Calculated properties

Cd7Sb2Te4 (P42/nmc, No. 137) | r2SCAN+rVV10 | V/N: 33 Å³ per atom
SrLa23V7BO48 (Pm) | HSE06 | theoretical band gap Eg: 2.3 eV
Ta12Nb12Sn7C12 (P-6m2, No. 187) | r²SCAN | formation energy: -0.5 eV/atom
Li3Sr2Bi (R-3m), (01-15) surface | r2SCAN+rVV10 | vacuum work function: 2.7 eV
Sc10C3O8 (P-1, No. 2) | r²SCAN | shear modulus: 122 GPa | E-modulus: 295 GPa
Ba3SrSn2RuO10 (P4/nmm, No. 129) | r²SCAN | formation energy: -2.4 eV/atom
niobium(IV) oxide (I41/a, No. 88) | r²SCAN | shear modulus: 89 GPa | E-modulus: 236 GPa; vs experiment: NbO2 (tetragonal, I41/a): shear modulus = 97.19 GPa (296 K, Hill average from single-crystal constants, ultrasonic pulse)
(10-14) α-NaFeO2-type SrHfN2 surface | r²SCAN | γ_surf: 0.8 J/m2
LaSiO3 (P21/c, No. 14) | r²SCAN | ρ_calc: 4.74 g cm⁻³ | ΔE vs. competing phases: 43 meV atom⁻¹ | cohesive energy per atom: 6.74 eV/atom
lithium hydrogen carbonate (P-1, No. 2), temperature: 300 | Boltzmann equation in the hybrid HSE06+D3 | mean phonon thermal conductivity at 300 K from Boltzmann transport with the HSE06 hybrid functional: 2.48 W/m-K | LTC in the most thermally resistive direction at 300 K from the phonon Boltzmann equation at the HSE06 level: 2.00 W/m-K | lattice thermal conductivity anisotropy ratio κ_max/κ_min at 300 K (BTE, HSE06): 1.52 | average phonon linewidth-to-frequency ratio at 300 K from the Boltzmann transport equation with HSE06: 7.70 % | coherence fraction κC/κL at 300 K (HSE06, BTE): 16.23 %
CsSc3Te5 (Pnma, No. 62) | r2SCAN+rVV10 | V/N: 33 Å³ per atom
Ag2HgGeTeS3 (Cm) | G0W0 with spin-orbit coupling | theoretical band gap Eg: 0.8 eV